First-principles data

We ran PET-OMat-S (machine-learned potential) on Hf2ZrNi3Al3 (space group Amm2) and found that its shear modulus (VRH average) is 60.37 GPa, its Young's modulus (Voigt–Reuss–Hill average) is 157.8 GPa, its highest phonon frequency at q = 0 for the cell used in the calculation is 330.4 cm-1 and its energy of mixing ΔE_mix (reference states: ZrNiAl and HfNiAl, both in space group P-62m) is -0.120 meV atom⁻¹.

When InGa5AsSb5 (space group Cm) is calculated with PET-OMat-S (machine-learned potential), the shear modulus (VRH average) is 26.53 GPa, the Young's modulus (Voigt–Reuss–Hill average) is 66.18 GPa, the highest phonon frequency at q = 0 for the cell used in the calculation is 222.8 cm-1, the energy of mixing ΔE_mix (reference states: Ga6AsSb5 and In6AsSb5, both in space group Cm) is 7.503 meV atom⁻¹, the Poisson's ratio νH in the Hill approximation is 0.247 and the empirically predicted hardness HV is 4.006 GPa.

We ran GGA-PBEsol on AlGa3SbAs3 (space group R3m) and found that its shear modulus (VRH average) is 38.40 GPa, its Young's modulus (Voigt–Reuss–Hill average) is 96.25 GPa, its highest phonon frequency at q = 0 for the cell used in the calculation is 342.9 cm-1, its energy of mixing ΔE_mix (reference states: Al4SbAs3 and Ga4SbAs3, both in space group P-43m) is 3.060 meV atom⁻¹, its Poisson's ratio νH in the Hill approximation is 0.253 and its empirically predicted hardness HV is 5.798 GPa.

When CdZnSSe (space group P3m1) is calculated with PET-OMAD-S (machine-learned potential), the shear modulus (VRH average) is 21.34 GPa, the Young's modulus (Voigt–Reuss–Hill average) is 57.15 GPa, the elastic tensor component C11 is 84.24 GPa, the elastic tensor component C12 is 45.18 GPa, the elastic tensor component C13 is 41.15 GPa and the elastic tensor component C33 is 113.4 GPa.